We ran ωB97M-V//ωB97X-D3(BJ) on the gas-phase ligand-exchange reaction MoH2Cl2 + BH3 → MoH3Cl + BH2Cl (remark: not checked against measurements) and found that its reaction enthalpy at 298 K is 50.2 kJ/mol, its Gibbs energy of reaction at 100 °C and 1 bar is 47.8 kJ/mol, its Gibbs energy of reaction at 200 °C and 1 bar is 47.1 kJ/mol, its Gibbs energy of reaction at 300 °C and 1 bar is 46.3 kJ/mol and its Gibbs energy of reaction at 400 °C and 1 bar is 45.5 kJ/mol. We ran PBE0-D3(BJ)//ωB97X-D3(BJ) on the gas-phase acac/silyl exchange Rh(acac)(cod) + SiH2Cl2 → Rh(SiHCl2)(cod) + Hacac (Hacac: acetylacetone (enol), acac: acetylacetonate, cod: 1,5-cyclooctadiene) (remark: not checked against measurements; an atom bridges the metal and another atom in the product) and found that its reaction enthalpy at 298 K is 77.1 kJ/mol. We ran PBE0-D3(BJ)//ωB97X-D3(BJ) on the protolytic elimination of HCl from W(CH3O)2Cl3 + CH3OH to form W(CH3O)3Cl2 in the gas phase (remark: the same calculation in ωB97M-V missed its lab check on transition metals' reaction enthalpies; strong spin-orbit coupling is left out) and found that its reaction enthalpy at 298 K is 12.0 kJ/mol. When the gas-phase reaction Ir[MeC(NMe)2](CO)2 + NH2 → Ir(CH3NC(CH3)NCH2)(CO)2 + NH3 (Me-amd: N,N'-dimethylacetamidinate) is calculated with ωB97M-V//ωB97X-D3(BJ) (remark: this method missed its lab check on transition metals' reaction enthalpies), the reaction enthalpy at 298 K is -81.9 kJ/mol, the Gibbs energy of reaction at 100 °C and 1 bar is -76.4 kJ/mol, the Gibbs energy of reaction at 200 °C and 1 bar is -75.7 kJ/mol, the Gibbs energy of reaction at 300 °C and 1 bar is -75.1 kJ/mol and the Gibbs energy of reaction at 400 °C and 1 bar is -74.6 kJ/mol.